ZnSiO3 [Pnma, no. 62] was studied in SevenNet-0 (machine-learned potential), where its bulk modulus equals 225 GPa. Measurements on ZnSiO3 (ilmenite) find a bulk modulus of 216 GPa (K' assumed 4, static compression XRD).
Within PET-OMat-S (machine-learned potential), Au3Cu5Sn8 [Pm] is found to have a bulk modulus of 73 GPa.
VMoN2 [P-6m2, no. 187] (-1% biaxial strain in the (0001) plane) was studied in LDA, where its calculated bandgap energy equals 0.00 eV.
Within RPBE, ordered In1.5Al0.5O3 [R3, no. 146] (remark: doubtful: it includes the strain energy of another functional's geometry) is found to have a ΔEf of -1.79 eV/atom.
Within LAK, TaWMo [Fmm2, no. 42] (-1.5% uniaxial strain along [100]) is found to have a density of states N(E) averaged over approximately EF ± 0.2 eV of 0.458 states/eV per atom and an average band velocity magnitude at EF of 7.421 10⁵ m/s.
Within SevenNet-0 (machine-learned potential), ordered Hf0.5Ti0.5O2 [I-4m2, no. 119] (at 20 GPa) (remark: without LO-TO splitting) is found to have a maximum zone-center phonon frequency (no LO-TO splitting) of 721 cm^-1.
ordered Ge0.2Si0.8C [P3m1, no. 156] was studied in PBEsol, where its ΔEf equals -0.14 eV/atom.
ordered AlAs0.5P0.5 [P-4m2, no. 115] (-1.5% uniaxial strain along [001]) was studied in PBE+D3(BJ), where its calculated bandgap energy equals 1.21 eV.
Within PBEsol, ZnTe [F-43m, no. 216] (remark: doubtful) is found to have a mean high-frequency relative permittivity of 9.123. When ZnTe (F-43m) is measured, the electronic permittivity is 7.3 (zincblende).
Within RPBE, YScSb4 [Amm2, no. 38] (at 1.5 GPa) is found to have a density of states N(E) averaged over approximately EF ± 0.2 eV of 0.535 states/eV per atom.
L10 NiFe [P4/mmm] (+3.6% shear strain between [110] and [001]) was studied in CHGNet 0.3.0 (machine-learned potential), where its energy difference ΔE with respect to the unstrained lattice equals 2.586 meV/atom and its stress in shear equals 2.184 GPa.
Within MACE-MPA-0 (machine-learned potential), Hf3Zr4Sn [Pmm2, no. 25] (+3% uniaxial strain along [001]) is found to have an energy difference ΔE with respect to the unstrained lattice of 5.190 meV/atom and a uniaxial stress (+ tensile, − compressive) of 2.479 GPa.